Simulation summary

[r2SCAN meta-GGA] non-crystalline InGaZnO4, O atom (bonded to 1 In, 1 Ga and 1 Zn; 2.27 Å from the defect) at interstitial H (charge +1; as a hydroxyl; nearest metals Zn at 2.2 Å, Ga at 2.3 Å, In at 2.4 Å, In at 2.6 Å and Zn at 2.7 Å) (remark: not checked against measurements; a learned potential made the glass; without the cell's charged background, about 0.2 eV higher per unit of positive charge; with the core hole its sign may differ): initial-state O 1s binding-energy shift (relative to its element's mean in the defect-free film) = -0.10 eV, initial-state O 1s binding-energy shift (relative to the same atom without the defect) = 0.12 eV
[r2SCAN meta-GGA] amorphous In-Ga-Zn-O (In:Ga:Zn = 1:3:6), O atom (bonded to 1 Ga and 2 Zn; 3.05 Å from the defect) at an O vacancy (charge +2; the missing O was bonded to 1 Ga and 2 Zn; nearest metals Zn at 1.9 Å, Ga at 2.4 Å, Zn at 2.5 Å, Ga at 2.8 Å and Zn at 3.6 Å) (remark: not checked against measurements; a learned potential made the glass; without the cell's charged background, about 0.2 eV higher per unit of positive charge; with the core hole its sign may differ): initial-state O 1s binding-energy shift (relative to its element's mean in the defect-free film) = -0.41 eV, initial-state O 1s binding-energy shift (relative to the same atom without the defect) = 0.20 eV